When tetragonal (P42/nmc) HfO2 with Lu on 6.25% of the cation sites and compensating vacancies on 1.56% of the O sites (clamped to the polar phase's (001) plane at -2% biaxial strain, in its own lowest orientation, one quasi-random Hf30Lu2O63 cell) is calculated with LDA (remark: not checked against measurements), the min(apc, bpc, cpc) is 4.888 angstrom, the intermediate edge length of the pseudocubic cell is 5.056 angstrom and the largest of the three pseudocubic cell lengths is 5.085 angstrom.